Computed values

We ran r2SCAN on the VAu4 (301) surface in No. 87 and found that its WF is 4.48 eV.
We ran r2SCAN on ordered Sn0.5Ge0.25Si0.25 in No. 10 and found that its crystallographic density D_x is 4.84 g/cc, its energy above the convex hull of competing phases is 92 meV/atom and its cohesion energy is 3.67 eV atom⁻¹.
We ran r2SCAN+rVV10 on BaTi2Se5 in No. 164 and found that its crystallographic density D_x is 5.32 g/cc, its energy above the convex hull of competing phases is 35 meV/atom, its cohesion energy is 4.76 eV atom⁻¹ and its total DOS at the Fermi energy is 0.16 per eV per atom.
We ran r2SCAN+rVV10 on CuAsF5 in P21 and found that its cell volume per atom is 13.4 Å³ per atom.